{"compound": "LuO3Sc", "space_group": "#156", "method": "PBE", "average volume per atom [Å3/atom]": 12.2}
{"compound": "Fe2Y", "space_group": "#194", "method": "LAK", "calculated band gap [eV]": 0.00}
{"compound": "GaS", "system": "sheet", "method": "r²SCAN", "mean in-plane stiffness (2D Young's modulus) [N/m]": 88.51}
{"compound": "Al2BiO6Sc", "space_group": "#146", "system": "in the ScBiFe2O6 lattice", "method": "HSE06", "calculated band gap [eV]": 4.58}
{"compound": "HgSeTeZn", "space_group": "#156", "system": "+1.5% isotropic strain within the (11-20) plane", "method": "PET-OMat-S (machine-learned potential)", "average volume per atom [Å3/atom]": 30.6}
{"compound": "WVSeTe3", "space_group": "P3m1", "method": "rSCAN", "remark": "doubtful: it includes the strain energy of another functional's geometry", "ΔE_f [eV atom⁻¹]": -0.34}
{"compound": "MoO9W2", "space_group": "#123", "system": "at 6 GPa", "method": "PBE", "remark": "doubtful", "DOS within ~0.4 eV of E_F [states/eV per atom]": 0.095}
{"compound": "Si8Ta3W", "space_group": "#5", "method": "PET-OMat-S (machine-learned potential)", "remark": "doubtful", "lowest optical-branch frequency at the BZ center (negative for an imaginary mode) [1/cm]": 51.66}
{"compound": "S2Se2VW", "space_group": "#156", "method": "PBE", "DOS within ~0.2 eV of E_F [states/eV per atom]": 0.267, "spin polarization ratio near the Fermi energy [%]": -39.11, "highest spin moment of any atom [Bohr magnetons]": 0.926}
{"compound": "Ba2O6TiZr", "space_group": "#225", "method": "rSCAN", "calculated lowest direct band-gap energy E_dir [eV]": 2.646}
{"compound": "YSnPI2", "space_group": "P-6m2", "system": "at 6 GPa", "method": "r2SCAN+rVV10", "a-axis length [Å]": 4.297, "cell length c [Å]": 10.65, "crystallographic density D_x [g/cm³]": 4.802, "average nearest-neighbour interatomic distance [Å]": 2.904, "⟨d⟩ from the Sn site to its 6 NNs [Å]": 3.185}
{"compound": "elpasolite Rb2NaYF6", "space_group": "Fm-3m", "method": "PBE", "K_0 [GPa]": 34}